Compound	Space group	System	Functional	Remark	Result
(100) tetragonal YPdAs₂ surface	P4/nmm	film 12.0 angstroms in thickness	BLYP	doubtful: it includes the strain energy of another functional's geometry	E_surf 0.68 J/m2
monoclinic Zr₅TaRu₈AlGa	P2/m	-	rev-vdW-DF2	doubtful: it includes the strain energy of another functional's geometry	formation enthalpy -0.64 eV/atom
MnPd5S	P4/mmm	V substituting for Mn, 1 in 4	DFT (r2SCAN)	-	ΔE_sub 0.66 eV
ScAlO3 perovskite	Pnma	Mn substituting for Al, 1 in 8	AK13	doubtful	theoretical max. energy gap near E_F 1.766 eV